Calculated properties

At the HSE06 level, CsSnH3 (space group #160) shows a computed smallest direct band-gap energy Eg,dir of 2.22 eV.
At the HSE06 level, PbPdBr6 (space group #148) shows a computed smallest direct band-gap energy Eg,dir of 1.34 eV.
According to HSE06, ZnAl2Se2S2 (space group #5) has a computed smallest direct band-gap energy Eg,dir of 3.55 eV, a ρ_calc of 3.52 g/cm3 and a signed distance to the hull of all other phases (positive above) of 13 meV atom⁻¹.
According to HSE06, Be3(SO4)2Cl2 (space group #43) has a computed smallest direct band-gap energy Eg,dir of 7.99 eV, a ρ_calc of 1.95 g/cm3 and a signed distance to the hull of all other phases (positive above) of 45 meV atom⁻¹.
At the HSE06 level, Sr3Zn2O4I2 (space group #139) shows a computed smallest direct band-gap energy Eg,dir of 2.96 eV.
According to HSE06, KNbB2O6 (space group #31) has a computed smallest direct band-gap energy Eg,dir of 5.16 eV.
At the r2SCAN level, KCu2Mg2V3O12 (space group #15) shows a computed smallest direct band-gap energy Eg,dir of 1.03 eV.
At the r²SCAN+rVV10 level, LuWN3 (space group #31) (NSP calculation) shows a computed smallest direct band-gap energy Eg,dir of 1.91 eV.
According to r²SCAN+D4, (S4)(AsF6)2 (space group #2) has a computed smallest direct band-gap energy Eg,dir of 2.70 eV.
According to HSE06, RbInO2 (space group #166) has a computed smallest direct band-gap energy Eg,dir of 3.89 eV.
According to HSE06, LuCu3ZnS4 (space group Pmc21) has a computed smallest direct band-gap energy Eg,dir of 2.00 eV.
At the HSE06 level, AlTiBO5 (space group #4) shows a computed smallest direct band-gap energy Eg,dir of 4.59 eV.
At the HSE06 level, Pb5Bi2O8 (space group #99) shows a computed smallest direct band-gap energy Eg,dir of 2.02 eV.
At the HSE06 level, KTaF6 (space group #148) shows a computed smallest direct band-gap energy Eg,dir of 8.65 eV, a ρ_calc of 4.16 g/cm3 and a signed distance to the hull of all other phases (positive above) of 25 meV atom⁻¹.
According to HSE06, CsRbLu2O4 (space group #187) has a computed smallest direct band-gap energy Eg,dir of 4.69 eV.
According to HSE06, NaLuS2 (space group #166) has a computed smallest direct band-gap energy Eg,dir of 4.31 eV.